Simulation summary

[PBEsol] GaNTi2 (P63/mmc), gallium-site mercury (Hg_{Ga}), 1 in 8: substitution energy = 0.8 eV
[r²SCAN] Al3Ga3N7Sc (Cm), nitrogen-site sulfur (S_{N}) (site 3 of 7), 1 in 21: substitution energy = 2.4 eV
[HSE06] Nb4RuV (P4/mmm), ruthenium-site palladium (Pd_{Ru}), 1 in 4: substitution energy = 0.9 eV
[LDA] C11b Cr2Al (I4/mmm), Cu substituting for Cr, 1 in 18 (remark: doubtful: it includes the strain energy of another functional's geometry): substitution energy = 0.5 eV
[r²SCAN] Ir3Zn7 (P-1), Al substituting for Zn (site 4 of 4), 1 in 21: substitution energy = -0.5 eV
[r²SCAN+D3(BJ)] Se8TaTiZr2 (C2/m), selenium-site arsenic (As_{Se}) (site 1 of 4), 1 in 16: substitution energy = 1.2 eV
[r²SCAN] O4SrW (C2/c), tungsten-site rhodium (Rh_{W}), 1 in 4 (remark: doubtful): substitution energy = 9.2 eV
[r²SCAN] L12 Fe3Pt (Pm-3m), platinum-site palladium (Pd_{Pt}), 1 in 8: substitution energy = 0.7 eV
[PBEsol] TiNb3C2N2 (I4/mmm), Hf substituting for Nb (next to 2 C and 4 N), 1 in 12: substitution energy = -1.3 eV
[MACE-MPA-0 (machine-learned potential)] CdMg2Se3 (Cc), selenium-site arsenic (As_{Se}) (site 2 of 3), 1 in 18: substitution energy = 1.8 eV
[PBEsol] ordered NbAs0.5P0.5 (C2), niobium-site molybdenum (Mo_{Nb}) (site 5 of 5), 1 in 16: substitution energy = 0.9 eV
[PBEsol] OScZr3 (Pm-3m), scandium-site bismuth (Bi_{Sc}), 1 in 8 (remark: doubtful): substitution energy = 0.1 eV